{"compound": "oxygen vacancy (V_O) close to the interface between amorphous Al2O3 and amorphous InGa3Zn2O8", "system": "1.2 Å from interface 1 in a-Al2O3, coordinated by 2 Al and 1 Ga", "method": "HSE06 hybrid DFT", "remark": "one site in one model; a metastable level; includes a wider rearrangement of the stack; not converged with the cell's size; this method missed its lab check; includes rebonding", "optical (vertical) transition level ε_opt(0→+1) with respect to the valence band maximum of amorphous InGa3Zn2O8 [eV]": 1.19, "energy gained by relaxing the defect in charge state +1 from the geometry of charge state 0 [eV]": 1.51, "ΔQ (+1/0) [amu^½ Å]": 14.8}
{"compound": "oxygen vacancy (V_O) close to the interface between amorphous HfO2 and amorphous InGa3Zn2O8", "system": "interface 2, depth 3.0 Å into a-HfO2, 3 hafnium neighbors", "method": "HSE06 hybrid DFT", "remark": "one site in one model; one charge is only metastable; not converged with the cell's size; a lower structure may be missing; this method missed its lab check; includes rebonding", "optical (vertical) transition level ε_opt(+1→+2) with respect to the valence band maximum of amorphous InGa3Zn2O8 [eV]": 2.31, "energy gained by relaxing the defect in charge state +2 from the geometry of charge state +1 [eV]": 1.78, "ΔQ (+2/+1) [amu^½ Å]": 16.6}